First-principles data

When the reactant complex of the gas-phase protolysis TaH3Cp2 + CH3CH2OH → TaH2(CH3CH2O)Cp2 + H2 (singlet) is calculated with ωB97X-D3(BJ), the internuclear distance R(H–H) of the bond created by the reaction is 1.78 Å and the H–H Mayer bond order (bond formed in the reaction) is 0.08.